DFT results

crystal; symmetry; functional; colour CIELAB (L*); colour CIELAB (a*); colour CIELAB (b*); colour CIELAB (C*)
LaZnGa₄; Cmcm; DFT-r2SCAN; 86; 0.00; 2; 2
B33 TiNi; Cmcm; DFT-r2SCAN; 77; 2; -1; 2
PdCu₇; Fm3̄m; DFT-r2SCAN; 86; 0.00; 6; 6
ZrFeSi₂; Pnma; DFT-r2SCAN; 79; 1; 4; 4
Sc₂RuAg₃; P4/mmm; DFT-r2SCAN; 78; 2; 9; 9
LaPd₂Sn₂; C2/m; DFT-r2SCAN; 72; 6; 9; 11
Cu₄Au₃Zn₂; P1̄; DFT-r2SCAN; 88; 4; 20; 20
Ca₂IrInN; P4/mmm; DFT-r2SCAN; 81; 3; 4; 5
HoAu₃; Pmmn; DFT-r2SCAN; 82; 0.00; 12; 12
KLi₄Cu₃F₁₂; Im3̄; DFT-r2SCAN; 36; -5; 6; 8
PtZn₂; Immm; DFT-r2SCAN; 82; 0.00; 14; 14
Ti4RuZn3; P4/mmm; DFT-r2SCAN; 78; 0.00; 5; 5
Mg₂HfRh₅B₂; P4/mbm; DFT-r2SCAN; 75; 1; 3; 3
Ba₂AgN; Cmcm; r2SCAN+rVV10; 74; -4; 0.00; 4
HfTiCu3; P4/nmm; DFT-r2SCAN; 78; 2; 4; 5
Ca₃Pd₃Ge; Cmcm; DFT-r2SCAN; 76; 5; 4; 6
Y₂CuB₂; Cmmm; DFT-r2SCAN; 66; -1; -6; 6
Y₃Rh₇Cu₂; R3̄m; DFT-r2SCAN; 84; 0.00; 4; 4
Ni₄Rh₄Zn; I4/mmm; DFT-r2SCAN; 86; 3; 3; 4
Y2Pt4AlSi3; P-4m2; DFT-r2SCAN; 72; 8; 7; 10
Sr3Mg7Zn4; C2/m; DFT-r2SCAN; 88; 2; 5; 5
Sc₅Mg₂Ir₂Au; P4/mbm; DFT-r2SCAN; 78; 1; 7; 7
Ni₄PtSn; P6/mmm; DFT-r2SCAN; 82; 1; 2; 2
Ca₂Ni₃IrGe₄; P4̄m2; DFT-r2SCAN; 79; 1; 11; 11